DFT results

Task: estimate the GGA-PBE result for neutral Ga on the Al site (Ga_Al) (site 1 of 2) in GaAlAs2 (P1, No. 1) (pure-element reservoirs, 36-atom supercell) (remark: doubtful).
Answer: ΔE_f 0.3 eV

Q: What does MACE-MPA-0 (machine-learned potential) give for a neutral vacant Ti site (Va_Ti) in LuTiSi (P4/nmm, No. 129) (pure-element reservoirs, 24-atom supercell)?
A: The ΔE_f is 2.0 eV.